scalar-relativistic LDA predicts that a two-atom system of uncharged Cd and Au in free space (lowest state found, E(AB) − E(A) − E(B)) (remark: not checked against measurements) has an interatomic potential energy U(r) at r = 0.9 Å of 479.2 eV, an interatomic potential energy U(r) at r = 1 Å of 304.7 eV, an interatomic potential energy U(r) at r = 1.1 Å of 196.8 eV, an interatomic potential energy U(r) at r = 1.2 Å of 127.9 eV, an interatomic potential energy U(r) at r = 1.3 Å of 83.51 eV and an interatomic potential energy U(r) at r = 1.4 Å of 54.29 eV. scalar-relativistic MP2 predicts that a two-atom system of uncharged Li and V in free space (lowest state found, E(AB) − E(A) − E(B)) (remark: not checked against measurements) has an interatomic potential energy U(r) at r = 0.7 Å of 69.18 eV, an interatomic potential energy U(r) at r = 0.8 Å of 43.39 eV, an interatomic potential energy U(r) at r = 0.9 Å of 27.13 eV, an interatomic potential energy U(r) at r = 1 Å of 17.19 eV, an interatomic potential energy U(r) at r = 1.1 Å of 11.29 eV and an interatomic potential energy U(r) at r = 1.2 Å of 7.836 eV. scalar-relativistic CCSD(T) gives a two-atom system of uncharged Zn and Re in free space (lowest state found, E(AB) − E(A) − E(B)) (remark: not checked against measurements; lacks spin-orbit coupling, which matters here) an interatomic potential energy U(r) at r = 2 Å of 2.906 eV, an interatomic potential energy U(r) at r = 2.2 Å of 1.367 eV, an interatomic potential energy U(r) at r = 2.4 Å of 0.591 eV and an interatomic potential energy U(r) at r = 2.6 Å of 0.221 eV. scalar-relativistic LDA predicts that a two-atom system of uncharged Na and Au in free space (lowest state found, E(AB) − E(A) − E(B)) (remark: not checked against measurements) has an interatomic potential energy U(r) at r = 2 Å of -1.585 eV and an interatomic potential energy U(r) at r = 2.2 Å of -2.575 eV. scalar-relativistic ωB97M-V predicts that a two-atom system of uncharged H and Cr in free space (lowest state found, E(AB) − E(A) − E(B)) (remark: not checked against measurements) has an interatomic potential energy U(r) at r = 0.6 Å of 36.76 eV, an interatomic potential energy U(r) at r = 0.7 Å of 21.63 eV, an interatomic potential energy U(r) at r = 0.8 Å of 12.81 eV, an interatomic potential energy U(r) at r = 0.9 Å of 7.288 eV, an interatomic potential energy U(r) at r = 1 Å of 3.678 eV and an interatomic potential energy U(r) at r = 1.1 Å of 1.288 eV. scalar-relativistic r2SCAN predicts that a two-atom system of uncharged Tc and I in free space (lowest state found, E(AB) − E(A) − E(B)) (remark: not checked against measurements; r2SCAN's free Tc atom has a configuration that isn't the lowest in CCSD(T)) has an interatomic potential energy U(r) at r = 1.8 Å of 7.121 eV, an interatomic potential energy U(r) at r = 2 Å of 0.872 eV, an interatomic potential energy U(r) at r = 2.2 Å of -1.737 eV and an interatomic potential energy U(r) at r = 2.4 Å of -2.645 eV. scalar-relativistic LDA predicts that a two-atom system of uncharged Y and Nb in free space (lowest state found, E(AB) − E(A) − E(B)) (remark: not checked against measurements) has an interatomic potential energy U(r) at r = 0.8 Å of 486.7 eV, an interatomic potential energy U(r) at r = 0.9 Å of 305.6 eV, an interatomic potential energy U(r) at r = 1 Å of 192.7 eV, an interatomic potential energy U(r) at r = 1.1 Å of 121.0 eV, an interatomic potential energy U(r) at r = 1.2 Å of 76.27 eV and an interatomic potential energy U(r) at r = 1.3 Å of 47.35 eV. scalar-relativistic LDA gives an isolated pair of neutral Rh and Bi atoms (lowest electronic state found, relative to the separate atoms) (remark: not checked against measurements; lacks spin-orbit coupling, which matters here) an interatomic potential energy U(r) at r = 2 Å of -1.722 eV, an interatomic potential energy U(r) at r = 2.2 Å of -3.640 eV and an interatomic potential energy U(r) at r = 2.4 Å of -3.871 eV. scalar-relativistic PBE0 predicts that a two-atom system of uncharged S and Sc in free space (lowest state found, E(AB) − E(A) − E(B)) (remark: not checked against measurements) has an interatomic potential energy U(r) at r = 1 Å of 74.67 eV, an interatomic potential energy U(r) at r = 1.1 Å of 47.36 eV, an interatomic potential energy U(r) at r = 1.2 Å of 30.82 eV, an interatomic potential energy U(r) at r = 1.3 Å of 19.57 eV, an interatomic potential energy U(r) at r = 1.4 Å of 11.55 eV and an interatomic potential energy U(r) at r = 1.5 Å of 5.630 eV. scalar-relativistic ωB97M-V gives an isolated pair of neutral B and Nb atoms (lowest electronic state found, relative to the separate atoms) (remark: not checked against measurements) an interatomic potential energy U(r) at r = 0.9 Å of 56.77 eV, an interatomic potential energy U(r) at r = 1 Å of 33.60 eV, an interatomic potential energy U(r) at r = 1.1 Å of 19.26 eV, an interatomic potential energy U(r) at r = 1.2 Å of 10.47 eV, an interatomic potential energy U(r) at r = 1.3 Å of 4.619 eV and an interatomic potential energy U(r) at r = 1.4 Å of 1.096 eV. scalar-relativistic ωB97M-V gives an isolated pair of neutral Zr and Ta atoms (lowest electronic state found, relative to the separate atoms) (remark: not checked against measurements; lacks spin-orbit coupling, which matters here) an interatomic potential energy U(r) at r = 1.8 Å of 0.834 eV and an interatomic potential energy U(r) at r = 2 Å of -1.566 eV. scalar-relativistic PBE0 predicts that a two-atom system of uncharged Sc and Re in free space (lowest state found, E(AB) − E(A) − E(B)) (remark: not checked against measurements) has an interatomic potential energy U(r) at r = 0.7 Å of 642.3 eV, an interatomic potential energy U(r) at r = 0.8 Å of 371.6 eV and an interatomic potential energy U(r) at r = 0.9 Å of 218.3 eV. scalar-relativistic PBE0 predicts that a two-atom system of uncharged C and Ta in free space (lowest state found, E(AB) − E(A) − E(B)) (remark: not checked against measurements) has an interatomic potential energy U(r) at r = 0.2 Å of 6992.7 eV, an interatomic potential energy U(r) at r = 0.25 Å of 4250.5 eV, an interatomic potential energy U(r) at r = 0.3 Å of 2767.6 eV, an interatomic potential energy U(r) at r = 0.35 Å of 1868.4 eV, an interatomic potential energy U(r) at r = 0.4 Å of 1292.1 eV and an interatomic potential energy U(r) at r = 0.45 Å of 916.1 eV. scalar-relativistic MP2 gives an isolated pair of neutral Si and Sb atoms (lowest electronic state found, relative to the separate atoms) (remark: not checked against measurements) an interatomic potential energy U(r) at r = 0.25 Å of 7654.7 eV, an interatomic potential energy U(r) at r = 0.3 Å of 5105.9 eV, an interatomic potential energy U(r) at r = 0.35 Å of 3544.8 eV, an interatomic potential energy U(r) at r = 0.45 Å of 1803.7 eV, an interatomic potential energy U(r) at r = 0.5 Å of 1335.9 eV and an interatomic potential energy U(r) at r = 0.6 Å of 788.7 eV. scalar-relativistic Hartree-Fock gives an isolated pair of neutral In and Ta atoms (lowest electronic state found, relative to the separate atoms) (remark: not checked against measurements; lacks spin-orbit coupling, which matters here) an interatomic potential energy U(r) at r = 1.8 Å of 11.89 eV, an interatomic potential energy U(r) at r = 2 Å of 5.179 eV, an interatomic potential energy U(r) at r = 2.2 Å of 1.853 eV, an interatomic potential energy U(r) at r = 2.4 Å of 0.317 eV and an interatomic potential energy U(r) at r = 2.6 Å of -0.309 eV. scalar-relativistic Hartree-Fock predicts that a two-atom system of uncharged B and Ge in free space (lowest state found, E(AB) − E(A) − E(B)) (remark: not checked against measurements) has an interatomic potential energy U(r) at r = 0.1 Å of 11160.3 eV, an interatomic potential energy U(r) at r = 0.125 Å of 7737.5 eV, an interatomic potential energy U(r) at r = 0.15 Å of 5592.8 eV, an interatomic potential energy U(r) at r = 0.2 Å of 3172.9 eV, an interatomic potential energy U(r) at r = 0.25 Å of 1967.6 eV and an interatomic potential energy U(r) at r = 0.3 Å of 1315.0 eV.